DFT results

[PBEsol] CoFe intermetallic (Amm2): density of states within about 0.2 eV of the Fermi level = 0.936 states/eV per atom, spin polarisation near the Fermi level = -60.81 %, largest spin moment on one atom = 2.607 μB; vs measured: Fe0.5Co0.5 (B2, Pm-3m): ordered moment = 3 μB (for Fe, ordered alloy, approximate value, polarised neutron diffraction)
[PBE] gamma′-TiCo3: density of states within about 0.2 eV of the Fermi level = 1.092 states/eV per atom, mean Fermi velocity = 2.413 10⁵ m/s, spin polarisation near the Fermi level = -83.39 %, largest spin moment on one atom = 1.136 μB
[PBE] L12 PtNi3 (Pm-3m), on the lattice of PtCu3 (remark: doubtful): density of states within about 0.2 eV of the Fermi level = 1.695 states/eV per atom, mean Fermi velocity = 2.235 10⁵ m/s
[PBE] Sn2CGe (P-4m2): density of states within about 0.2 eV of the Fermi level = 0.153 states/eV per atom, mean Fermi velocity = 3.628 10⁵ m/s, shear modulus (Hill average) = 37.94 GPa, Young's modulus (Hill average) = 95.39 GPa, elastic constant C11 = 112.2 GPa, elastic constant C12 = 39.58 GPa
[PBEsol] NaLaFeTaO6 (F-43m): density of states within about 0.2 eV of the Fermi level = 0.378 states/eV per atom, spin polarisation near the Fermi level = -100 %, largest spin moment on one atom = 0.904 μB
[PBEsol+SOC] indium sulfide InS (Fm-3m): density of states within about 0.2 eV of the Fermi level = 0.513 states/eV per atom, mean Fermi velocity = 7.504 10⁵ m/s
[PBE] Ni4GeSi3 (Pm), +2.4% biaxial strain in the (010) plane: density of states within about 0.2 eV of the Fermi level = 0.327 states/eV per atom, mean in-plane stress, positive in tension = 1.263 GPa
[PBE] Mo2Ru2CN3 (P3m1), at 12 GPa: density of states within about 0.2 eV of the Fermi level = 0.827 states/eV per atom
[WC] NiRu intermetallic (P4/mmm): density of states within about 0.2 eV of the Fermi level = 1.330 states/eV per atom, mean Fermi velocity = 3.854 10⁵ m/s
[PBE] WMo4As3P2 (Cm), +2% biaxial strain in the (010) plane: density of states within about 0.2 eV of the Fermi level = 0.473 states/eV per atom, energy relative to the unstrained cell = 14.77 meV/atom, mean in-plane stress, positive in tension = 7.602 GPa
[PBE] sodium aluminum niobium oxide NaAlNb2O6 (P4/mmm), at 10 GPa: density of states within about 0.2 eV of the Fermi level = 0.187 states/eV per atom
[WC] β-WB: density of states within about 0.2 eV of the Fermi level = 0.396 states/eV per atom, mean Fermi velocity = 6.667 10⁵ m/s
[PBEsol] Hf2Mo2CN (Cmmm): density of states within about 0.2 eV of the Fermi level = 0.597 states/eV per atom
[SCAN] Na6CSe (P-6m2): density of states within about 0.2 eV of the Fermi level = 0.173 states/eV per atom
[PBE] Zr2CN (C2/m), +3.6% biaxial strain in the (001) plane: density of states within about 0.2 eV of the Fermi level = 0.280 states/eV per atom, energy relative to the unstrained cell = 47.88 meV/atom, mean in-plane stress, positive in tension = 15.86 GPa
[PBE] vanadium copper germanide VCu2Ge (P4/mmm): density of states within about 0.2 eV of the Fermi level = 0.557 states/eV per atom, mean Fermi velocity = 3.148 10⁵ m/s
[LAK] zirconium titanium niobium nitride ZrTi3NbN5 (I4mm): density of states within about 0.2 eV of the Fermi level = 0.371 states/eV per atom
[RPBE] hexagonal PtPb: density of states within about 0.2 eV of the Fermi level = 0.534 states/eV per atom
[PBEsol] SnSiS (P4/nmm), at 6 GPa: density of states within about 0.2 eV of the Fermi level = 0.226 states/eV per atom
[LDA] Mg4PdZn intermetallic (C2/m), -1% uniaxial strain along [010]: density of states within about 0.2 eV of the Fermi level = 0.289 states/eV per atom
[LDA] Mg6GaSn (P4/mmm): density of states within about 0.2 eV of the Fermi level = 0.384 states/eV per atom
[WC] Pb4GeSn3 (Cm): density of states within about 0.2 eV of the Fermi level = 0.203 states/eV per atom
[PBEsol] VS (P-6m2): density of states within about 0.2 eV of the Fermi level = 0.734 states/eV per atom, mean Fermi velocity = 3.567 10⁵ m/s
[vdW-DF-C09] bismuth ruthenium lanthanum oxide BiRuLa2O6 (R3), at 5 GPa: density of states within about 0.2 eV of the Fermi level = 0.350 states/eV per atom, spin polarisation near the Fermi level = -89.74 %, largest spin moment on one atom = 0.723 μB
[RPBE] D03 Fe3Ga: density of states within about 0.2 eV of the Fermi level = 0.866 states/eV per atom, mean Fermi velocity = 2.746 10⁵ m/s, spin polarisation near the Fermi level = -44.72 %, largest spin moment on one atom = 2.438 μB; vs measured: ordered moment = 1.5 μB (for Fe, 298 K, site A)
[PBE] titanium ruthenium iron oxide Ti2RuFeO6 (R3) (remark: doubtful): density of states within about 0.2 eV of the Fermi level = 0.526 states/eV per atom
[AM05] tin germanide SnGe (P63/mmc) (remark: doubtful: it relaxed to a cell whose proportions differ from the given one's by over 8%): density of states within about 0.2 eV of the Fermi level = 0.524 states/eV per atom, mean Fermi velocity = 10.55 10⁵ m/s
[PBE] indium strontium nitride InSrN (P42/mmc), on the lattice of LiSrN: density of states within about 0.2 eV of the Fermi level = 0.427 states/eV per atom, shear modulus (Hill average) = 60.81 GPa, Young's modulus (Hill average) = 156.8 GPa, elastic constant C11 = 299.1 GPa, elastic constant C12 = 89.36 GPa, elastic constant C13 = 82.27 GPa
[r²SCAN] ZrIr3Si3Ge (Pm): density of states within about 0.2 eV of the Fermi level = 0.266 states/eV per atom
[LDA] L12 NiPt3 (Pm-3m): density of states within about 0.2 eV of the Fermi level = 1.599 states/eV per atom, mean Fermi velocity = 3.114 10⁵ m/s, spin polarisation near the Fermi level = -36.51 %, shear modulus (Hill average) = 103.6 GPa, Young's modulus (Hill average) = 278.2 GPa, elastic constant C11 = 390.1 GPa
[PBEsol] InGaNAs (R3m), -3% uniaxial strain along [11-20]: density of states within about 0.2 eV of the Fermi level = 0.329 states/eV per atom, energy relative to the unstrained cell = 3.189 meV/atom, uniaxial stress, positive in tension = -1.627 GPa
[LDA] nickel gallium silicide Ni6GaSi (P4/mmm): density of states within about 0.2 eV of the Fermi level = 0.928 states/eV per atom